Simulation summary

formula & case & theory & remark & result \\
\hline
one Ti atom on substrate-free monolayer 1H-WSe$_2$ with an isolated O_Se point defect in the top Se sublayer & at the saddle point for penetration through the sheet & r2SCAN+rVV10 & - & signed height from the midplane of the layer, positive above -0.14 Å; Bader effective charge of Ti, positive for electron loss 1.35 e; Hirshfeld magnetic moment of Ti 0.16 Bohr magnetons; net spin moment 0 Bohr magnetons; minimum Ti–O separation 2.22 Å; minimum Ti–Se separation 2.47 Å \\
one Ni atom on suspended single-layer 1H-WS$_2$ with a pair of neighbouring V_S in the upper face & at the saddle point for penetration through the sheet & r2SCAN+rVV10 & - & signed height from the midplane of the layer, positive above -0.62 Å; Bader effective charge of Ni, positive for electron loss 0.03 e; Hirshfeld magnetic moment of Ni 0.00 Bohr magnetons; net spin moment 0 Bohr magnetons; minimum Ni–S separation 2.08 Å; minimum Ni–W separation 2.19 Å \\
single Ar atom on a freestanding h-BN monolayer with one N vacancy & the relaxed defect's two sides differ, and one is called the upper, in its physisorption well on the upper side & r2SCAN+rVV10 & - & height above the sheet's mid-plane 3.12 Å; off-center distance from the middle of the defect, parallel to the surface 2.15 Å; Bader net charge Q_Ar -0.01 e; nearest-neighbor distance from guest Ar to sheet B 3.55 Å; nearest-neighbor distance from guest Ar to sheet N 3.47 Å; maximum displacement magnitude u$_{max}$ among sheet atoms 0.03 Å \\
one Pt atom on free-standing monolayer 1H-MoS2 with one S vacancy in the upper face & where it lands from above & r2SCAN+rVV10 & this method missed its lab check & signed height from the midplane of the layer, positive above 1.81 Å \\
Mo adatom on a free-standing 1T-SnS$_2$ monolayer containing a single top-layer S vacancy & in its most strongly bound position & r2SCAN+rVV10 & - & signed height from the midplane of the layer, positive above -1.23 Å; Bader effective charge of Mo, positive for electron loss 1.10 e; Hirshfeld magnetic moment of Mo 0.00 Bohr magnetons; net spin moment 0 Bohr magnetons; minimum Mo–S separation 2.24 Å; minimum Mo–Sn separation 2.75 Å \\
one Mn atom on free-standing monolayer 1T-PtS2 with one S vacancy in the upper face & where it lands from above & r2SCAN+rVV10 & this method missed its lab check & signed height from the midplane of the layer, positive above 1.34 Å \\
one Rh atom on free-standing monolayer 1T-TiS2 with one S vacancy in the upper face & where it lands from above & r2SCAN+rVV10 & this method missed its lab check & signed height from the midplane of the layer, positive above 1.66 Å \\
one Ti atom on suspended single-layer 1H-WS$_2$ with a vacancy cluster of one W plus three nearest-neighbour S atoms, cut from the top face & at the site where it settles coming from above & r2SCAN+rVV10 & this method missed its lab check & signed height from the midplane of the layer, positive above -0.06 Å \\
one aluminum atom on an unsupported 1H-phase WSe$_2$ monolayer with one selenium vacancy on the upper side & at the saddle point for penetration through the sheet & r2SCAN+rVV10 & - & signed height from the midplane of the layer, positive above -0.10 Å; Bader effective charge of Al, positive for electron loss 2.12 e; Hirshfeld magnetic moment of Al 0.05 Bohr magnetons; net spin moment 1 Bohr magnetons; minimum Al–Se separation 2.34 Å; minimum Al–W separation 2.45 Å \\
one Ga atom on free-standing monolayer 1H-MoS2 with a vacancy of one Mo and three of its S neighbours (cut from the upper face) & at the transition state for passing through & r2SCAN+rVV10 & - & signed height from the midplane of the layer, positive above 1.99 Å; Bader effective charge of Ga, positive for electron loss 0.49 e; Hirshfeld magnetic moment of Ga 0.18 Bohr magnetons; net spin moment 1 Bohr magnetons; minimum Ga–Mo separation 2.90 Å; energy required to deform the sheet 0.07 eV \\
Ca adatom on a free-standing GaSe monolayer containing a single top-layer Se vacancy & as adsorbed, bottom-side approach & r2SCAN+rVV10 & this method missed its lab check & signed height from the midplane of the layer, positive above -4.00 Å \\
one Ca atom on free-standing monolayer 1H-TaS2 with one S vacancy in the upper face & where it lands from above & rev-vdW-DF2 & the same calculation in r2SCAN+rVV10 missed its lab check & signed height from the midplane of the layer, positive above 2.89 Å \\